Computed values

CaP (P-62m, no. 189) by r²SCAN + SOC (remark: The undoped crystal's own electrons and holes change the coefficient by 10 μV/K or more up to 10¹⁸ per cm³ at 600 K and up to 10¹⁹ at 900 K, and the second set's often at heavier doping and lower temperature too. Those values, of which some even have their sign reversed, hang on the gap, and on giving electrons and holes the same relaxation time. r2SCAN usually makes a gap too narrow. HSE06 gives these bands a gap of 0.97 eV) -> undoped Seebeck coefficient (300 K) -290 μV/K, undoped Seebeck coefficient (600 K) -175 μV/K, undoped Seebeck coefficient (900 K) -130 μV/K
LaSiP3 (P2_1/c, no. 14) by HSE06 + SOC -> undoped Seebeck coefficient (900 K) -168 μV/K
IrP2 (P2_1/c, no. 14) by r²SCAN + SOC (remark: The undoped crystal's own electrons and holes change the coefficient by 10 μV/K or more up to 10¹⁹ per cm³ at 900 K, and the second set's often at heavier doping and lower temperature too. Those values hang on the gap, and on giving electrons and holes the same relaxation time. r2SCAN usually makes a gap too narrow. HSE06 gives these bands a gap of 1.17 eV) -> undoped Seebeck coefficient (600 K) 272 μV/K, undoped Seebeck coefficient (900 K) 206 μV/K
hexagonal BaZrSe3 by r²SCAN + SOC (remark: The undoped crystal's own electrons and holes change the coefficient by 10 μV/K or more up to 10¹⁹ per cm³ at 300 K, up to 10²⁰ at 600 K and up to 10²⁰ at 900 K, and the second set's often at heavier doping and lower temperature too. Those values hang on the gap, and on giving electrons and holes the same relaxation time. r2SCAN can close a real gap. HSE06 gives these bands a gap of 0.02 eV) -> undoped Seebeck coefficient (a, 300 K) 83 μV/K, undoped Seebeck coefficient (a, 600 K) 102 μV/K, undoped Seebeck coefficient (a, 900 K) 132 μV/K, undoped Seebeck coefficient (c, 300 K) -183 μV/K, undoped Seebeck coefficient (c, 600 K) -178 μV/K, undoped Seebeck coefficient (c, 900 K) -169 μV/K
Ag2MgSnTe4 (I-42m, no. 121) by r²SCAN + SOC (remark: The undoped crystal's own electrons and holes change the coefficient by 10 μV/K or more up to 10¹⁹ per cm³ at 600 K and up to 10¹⁹ at 900 K, and the second set's often at heavier doping and lower temperature too. Those values, of which some even have their sign reversed, hang on the gap, and on giving electrons and holes the same relaxation time. r2SCAN usually makes a gap too narrow. HSE06 gives these bands a gap of 0.64 eV) -> undoped Seebeck coefficient (a, 300 K) -289 μV/K, undoped Seebeck coefficient (a, 600 K) -156 μV/K, undoped Seebeck coefficient (a, 900 K) -93 μV/K, undoped Seebeck coefficient (c, 300 K) -319 μV/K, undoped Seebeck coefficient (c, 600 K) -115 μV/K, undoped Seebeck coefficient (c, 900 K) -1 μV/K
BiCuSe2 (Pnma, no. 62) by r²SCAN + SOC (remark: The undoped crystal's own electrons and holes change the coefficient by 10 μV/K or more up to 10¹⁹ per cm³ at 600 K and up to 10²⁰ at 900 K, and the second set's often at heavier doping and lower temperature too. Those values, of which some even have their sign reversed, hang on the gap, and on giving electrons and holes the same relaxation time. r2SCAN usually makes a gap too narrow. HSE06 gives these bands a gap of 0.75 eV) -> undoped Seebeck coefficient (300 K) -382 μV/K, undoped Seebeck coefficient (600 K) -212 μV/K, undoped Seebeck coefficient (900 K) -137 μV/K
SrCaSi (Pnma, no. 62) by r²SCAN + SOC (remark: The undoped crystal's own electrons and holes change the coefficient by 10 μV/K or more up to 10¹⁸ per cm³ at 600 K and up to 10¹⁹ at 900 K, and the second set's often at heavier doping and lower temperature too. Those values, of which some even have their sign reversed, hang on the gap, and on giving electrons and holes the same relaxation time. r2SCAN usually makes a gap too narrow. HSE06 gives these bands a gap of 0.86 eV) -> undoped Seebeck coefficient (600 K) -326 μV/K, undoped Seebeck coefficient (900 K) -262 μV/K
Cu2HgSiSeS3 (Cm, no. 8) by HSE06 + SOC -> undoped Seebeck coefficient (900 K) -464 μV/K